| Crystal | Space group | Theory | Remark | Enthalpy of mixing ΔH$_{mix}$ from the F$\bar{4}$3m end members ScAuSn and ScAuGe [meV atom⁻¹] |
|---|---|---|---|---|
| Sc4Au4Sn3Ge | P-43m | AM05 | doubtful: it includes the strain energy of another functional's geometry | 9.347 |